hydroxylated (111) surface of bixbyite-type In2O3 with a bridging OH coverage of 3.4 nm⁻², surface In atom (bonded to 5 O; 1.5 Å below the adsorbate-free surface's top heavy atom) beside the adsorbed product of the step OH* + aniline → NHPh* + H2O, θ = 0.56 nm⁻² / r2SCAN on r2SCAN+rVV10 geometries (remark: the product may have lower forms) / ground-state QTAIM charge of In 1.88 e / Bader atomic charge q(In) in the core-hole final state, hole charge counted 2.26 e